[ωB97X-D3(BJ)] gaseous NiCl2(OH2)⁻, doublet, in loosely held pieces, anion of: aquadichloronickel: ZPE correction = 0.708 eV, lowest harmonic frequency = 8 cm⁻¹, largest harmonic wavenumber = 3830 cm⁻¹
[detailed balance with unit sticking on rev-vdW-DF2] HN(CH3)2 adsorbed on TiN(100) exposing both N and Ti atoms (remark: this method missed its lab check on binding energies): log10 of the rate constant for desorption in s⁻¹ at 200 °C = 6.9, log10 of the rate constant for desorption in s⁻¹ at 300 °C = 8.6, log10 of the rate constant for desorption in s⁻¹ at 400 °C = 9.7
[LAK on r2SCAN geometries] amorphous mixed oxide of indium, gallium and zinc in the atomic proportions 2:1:1, In atom (bonded to 6 O at 2.06 to 2.53 Å), quenched sample no. 6, free of defects (remark: such values missed their lab check, which had only other elements; a learned potential made the glass): ¹¹⁵In quadrupolar coupling constant C_Q = -272 MHz
[HSE06-D3(BJ)//r2SCAN+rVV10] (0001)-oriented α-Al2O3 with a hydroxylated surface, 15.3 bridge-bonded OH per nm², reaction O-H* + O-SiH2(NHtBu)* → (O)2SiH2* + tBuNH2 (later ligand exchange; following O-H* + SiH2(NHtBu)2 → O-SiH2(NHtBu)* + tBuNH2; the grafted Si is bonded to one O of the surface), surface supercell of 1.37 nm² (remark: r2SCAN+rVV10 missed its lab check on barriers; a higher saddle may lie on the way): activation barrier = 0.85 eV
[HSE06 + Boltzmann transport with a constant mean free path] molybdenum nickel boride (Immm), structure optimized with r2SCAN, axes chosen so that c > b > a (remark: the same calculation in r2SCAN missed its lab check): ordinary low-field Hall coefficient RH for B ∥ a at 295 K (negative for electrons) = 0.266 ×10⁻¹⁰ m³/C, normal Hall coefficient at 295 K (low field along b, negative for n-type conduction) = -6.87 ×10⁻¹⁰ m³/C, initial slope dρ_H/dB of the ordinary Hall resistivity at 295 K for B ∥ c (negative if electron-like) = 2.64 ×10⁻¹⁰ m³/C, 295 K ordinary Hall coeff. (low field, avg. over directions, − for electrons, + for holes) = -1.32 ×10⁻¹⁰ m³/C
[ωB97M-V/C-PCM//B3LYP-D4] Si(OCH2CH3)3-OCH2CH3(aq) hydrolysis via Si–O scission, +3 explicit H2O, pure H2O, associative (remark: this method missed its lab check): G_rel of the reactant complex (RC) at 25 °C, with the infinitely separated reactants set to zero = 19.3 kJ/mol, free energy of activation from the separated reactants to the first transition state at 25 °C (Si–O bond formation with 3 hydrogen transfers) = 109.9 kJ/mol, relative free energy ΔG of the adduct IM1 at 25 °C (separated reactants taken as zero) = 56.5 kJ/mol, Gibbs energy ΔG of the 2nd intermediate (addition complex) relative to the infinitely separated reactants at 25 °C = 114.5 kJ/mol, Gibbs free energy of the product complex relative to the separated reactants at 25 °C = 8.2 kJ/mol
[r2SCAN ΔSCF on r2SCAN+rVV10 geometries] bare Mo(110) slab, Se atom (bonded to 4 Mo of the surface) of reacted H2Se (split into Se (on Mo) and 2 × H (on Mo)), surface coverage 0.89 nm⁻² (remark: its lab check passed, but had no case like this; its calibration, in a metal, may not carry over; other products may be lower): Se 3d5/2 core-electron binding energy (CEBE) from EF on a scale anchored to one measured line = 54.11 eV
[r²SCAN] aluminum-doped Si3Ge (P-4m2) with [Al_Si] = 1.5×10²¹ cm⁻³ (4.17% of that sublattice), ordered alloy, periodic array of neutral dopants, site beside 2 Si and 2 Ge, at the undoped r2SCAN lattice, site symmetry mm2, no spin-orbit coupling (remark: not checked against measurements; another form is close in energy, and other methods may prefer it): depth of the Fermi level below the VBM = 0.388 eV, CBM position above EF = 0.854 eV